Computed values

## carborundum (space group P63mc), Mo replacing Si at an edge-type threading dislocation with an a-type Burgers vector, 4H form, slip vector 1/3⟨11-20⟩ on (1-100), line sense along [0001], best core structure found by energy, defect repeat distance along the line 10.1 Å
HSE06 on r2SCAN geometries results
remark: the same calculation in r2SCAN missed its lab check in Si; may not be converged with the cell's size; a better reconstructed core would probably bind less
binding energy to the dislocation in charge state 0 (positive = attractive): 3.71 eV